Mn2Ta2O7 (C2/m), (110) surface, 10.5 Å film | DFT (r2SCAN) (remark: not the ground state) | largest on-site spin moment 4.272 μB